First-principles data

atomic Cl adsorbed on Si-terminated ZrSi2(021) (axes c < a < b) by detailed balance with unit sticking on rev-vdW-DF2 (remark: this method missed its lab check on binding energies) => log10 k_des(200 °C) in s⁻¹ -27.2, log10 k_des(300 °C) in s⁻¹ -19.9, log10 k_des(400 °C) in s⁻¹ -14.8
SiF3I adsorbed on Si/Ti-terminated C54-TiSi2(131) (axes a < b < c) by detailed balance with unit sticking on optB88-vdW//rev-vdW-DF2 (remark: the same calculation in rev-vdW-DF2 missed its lab check on binding energies) => log10 k_des(200 °C) in s⁻¹ 6.7, log10 k_des(300 °C) in s⁻¹ 8.3, log10 k_des(400 °C) in s⁻¹ 9.4